* Mo(110) with a (2×1) overlayer of 0.5 ML O in threefold hollow sites, HfCl4 adsorbed on a full inhibitor layer of aniline (bound by aniline → C6H6N* + ½ H2; 3.9 per nm²), 1.82 nm² of surface per supercell: transition-state theory on r2SCAN+rVV10 (remark: not checked against measurements; with estimated vibrations) Arrhenius activation energy of molecular desorption (250 °C) 0.49 eV, log10 of the prefactor of molecular desorption in s⁻¹ (250 °C) 17.4, log10 of the rate constant of molecular desorption in s⁻¹ (150 °C) 11.5, log10 of the rate constant of molecular desorption in s⁻¹ (250 °C) 12.7